Simulation summary

Compound	Symmetry	Case	Method	Remark	Result
hexagonal Sc6ZnSb2	P-62m	Hf_Sc center (12-fold site), 8.33% Hf-doped	r²SCAN	-	lattice constant a 7.723 Å; lattice constant c 3.922 Å; mean distance from the doped site to its 12 nearest neighbours 3.145 Å; change in volume per atom -0.606 %
La8Sn5P	I-4	neutral La vacancy (9-fold site), 28-atom cell	r²SCAN	-	density of states within about 0.4 eV of the Fermi level 0.537 states/eV per atom
trigonal Co3AgCu2	P3m1	-	HSE06	doubtful: it includes the strain energy of another functional's geometry	energy of formation 0.14 eV per atom
rhombohedral FrICl2	R-3m	-	r²SCAN	-	energy of formation -1.36 eV per atom